r2SCAN+rVV10 run on one chlorine atom on free-standing monolayer hexagonal BN with a B monovacancy whose 3 surrounding atoms are replaced by O (remark: barely checked against measurements) finished: binding energy (at its deepest site, against the free atom, positive if bound) = 0.63 eV, energy relative to ½ Cl2 (at its deepest site) = 0.66 eV, energy relative to an adatom on the pristine sheet (at its deepest site) = 0.00 eV
DFT-PBEsol run on alpha-cristobalite SiO₂ (101) surface carrying 4.9 × 10¹⁴ single silanols/cm², band of the O-H stretch of weakly hydrogen-bonded OH bonded to Si (the lower in wavenumber of 2 such; 3 modes per cell) at the reacting site before the step O-H* + Si(nPr)(OMe)3 → O-Si(nPr)(OMe)2* + MeOH, cell area 1.6 nm² finished: mean length of the stretching bonds = 0.985 Å
LAK on r2SCAN geometries run on amorphous indium gallium zinc oxide with an atomic ratio of In:Ga:Zn = 4:2:3, O atom (bonded to 3 In and 1 Ga; 3.38 Å from the defect) at an O vacancy holding one H (charge -1; as H on metal; the missing O was bonded to 1 In, 1 Ga and 2 Zn; nearest metals Zn at 1.6 Å, Ga at 1.7 Å, Zn at 2.0 Å, In at 2.6 Å and Zn at 3.2 Å) (remark: such values missed their lab check; a learned potential made the glass; it may ionize in a larger cell; metals trap two of the electrons, and in HSE06 such forms are almost never as stable as charge +1) finished: quadrupole coupling C_Q of ¹⁷O = 1.73 MHz
BEEF-vdW on rescaled rev-vdW-DF2 geometries run on outward diffusion of F at the Al/Co-terminated CoAl(110) surface, the most weakly bound atom of an adsorbed layer of 4.4 F atoms/nm² (3 per cell), with the others left on the surface, from its most stable site 2.15 to 4.3 Å deep to that up to 2.15 Å deep (remark: not checked against measurements; metastable, as a structure with a displaced host atom lies over 1 eV lower; a lower route may have been missed; the saddle leads to a state with a displaced host atom; not the effective barrier, as the route passes a lower minimum that would trap the atom) finished: energy of the saddle point relative to the starting site (without zero-point energy) = -0.02 eV